Calculated properties

| formula | system | method | remark | core-level C 1s binding-energy shift (relative to C bonded to H, 2 C and Sc in gaseous ScCp3) [eV] |
|---|---|---|---|---|
| low-cristobalite SiO2 (101) facet terminated by single silanols at 4.9/nm² | C atom (in C10H10O3Sc; bonded to H, 2 C and Sc; C-C 1.47 to 1.52 Å, C-Sc 2.31 Å) of the adsorbed product of the step O-Sc(C5H5)2* + O3 → O-Sc(C5H5)(C5H5O3)* (earlier: ScCp3 binds at O-H and loses Cp as CpH), surface coverage 0.61 nm⁻² | PBEsol ΔSCF on r2SCAN+rVV10 geometries | not checked against measurements; the product may have lower forms | -0.61 |